{"formula": "CH3CH2OH adsorbed on Ru(0001) precovered with 1.9 chd per nm²", "case": "1.59 nm² cell, chd: 1,3-cyclohexadiene", "xc": "optB88-vdW//rev-vdW-DF2", "remark": "the same calculation in rev-vdW-DF2 missed its lab check on clean surfaces", "adsorption energy (negative if bound) [eV]": -0.83}
{"formula": "MeOH adsorbed on GaN(10-10), with one F on each top Ga and one H on each top N", "case": "coverage 1.01 per nm², intact", "xc": "RPBE-D3//r2SCAN+rVV10", "remark": "not checked against measurements", "adsorption energy (negative if bound) [eV]": -0.72}